Simulation summary

ordered InGa0.5Al0.5O3 in P-6m2, -2.25% (0001) biaxial strain, out-of-plane dimension fixed
functional: DFT (PBE)
remark: doubtful
hole mass (harmonic mean over directions): 2.124 m_e